First-principles data

trigonal HgCdTe2 (space group P3m1), point defect Bi_Te (site 4 of 6), site fraction 1/24 by r²SCAN (remark: doubtful: the moment doesn't fit the electron count, so bands are partly filled on this k-mesh) -> calculated occupied-unoccupied gap 0.000 eV
tetragonal GaIn4As5 (space group I-4m2), point defect Ga_In (q = 0) (site 1 of 2), 30-atom supercell by BEEF-vdW -> calculated occupied-unoccupied gap 0.000 eV
stannite Cu2CdGeSe4 (space group I-42m) by HSE -> calculated occupied-unoccupied gap 0.900 eV
rhombohedral Zn4Cd3Te7 (space group R3m), point defect Cu_Cd (site 2 of 3), site fraction 1/9 by HSE -> calculated occupied-unoccupied gap 0.000 eV
chalcopyrite CuGaTe2 (space group I-42d) by vdW-DF2 -> calculated occupied-unoccupied gap 0.193 eV
Pb4SnSe4Te (space group Cm), neutral Sn interstitial, 30-atom cell by HSE -> calculated occupied-unoccupied gap 0.073 eV
trigonal Al5GaN3P3 (space group P3m1), point defect Sn_P (next to 4 Al), site fraction 1/12 by GGA-PBEsol -> calculated occupied-unoccupied gap 0.000 eV
triclinic Ga16P2GeAs11Sb2 (space group P1) by WC -> calculated occupied-unoccupied gap 0.000 eV